Calculated properties

* SiOCH, modeled as methylated amorphous SiO2 with 2.8 Si-CH3 and 1.4 OH per nm², bis(ethylbenzene)molybdenum adsorbed, cell footprint 1.45 nm²: optB88-vdW//r2SCAN+rVV10 (remark: not checked against measurements; one patch of a glass that a learned potential made; the slab may have a lower form) molecular adsorption energy (negative if bound) -1.10 eV